Computed values

Calculations on Mn₃RbCs₂F₉ in P6₃/mmc, No. 194 with PBE+U yield a maximum local spin moment of 4.660 μ_B.